* Pt2Si (space group P63/mmc), P = 10 GPa: SCAN calculated electronic band gap 0.00 eV
* GaB3N2P2 (space group P3m1): LDA (remark: doubtful: the gap is so narrow that the bands may be crossed or inverted) calculated electronic band gap 0.02 eV
* ordered Mg0.5Cd0.25Zn0.25S (space group I-42m), +1.2% (001) biaxial strain: HSE06@PBE calculated electronic band gap 3.21 eV
* MgCdZnO3 (space group P3m1), +1% biaxial strain in the (11-20) plane: GW (G0W0@PBE) calculated electronic band gap 2.24 eV
* ordered CdS0.5Te0.5 (space group P3m1), +0.5% uniaxial deformation along [11-20]: HSE06 calculated electronic band gap 0.83 eV
* ordered W0.5Mo0.5S2, 2D slab, uniaxial strain of -0.75% parallel to the shortest primitive vector: HSE06 calculated electronic band gap 2.27 eV
* GeSSe (space group C2), C2 order: HSE06+D3(BJ) calculated electronic band gap 2.65 eV
* rutile GeO2 (space group P42/mnm): LAK calculated electronic band gap 2.66 eV; vs measured: band gap = 4.68 eV (rutile)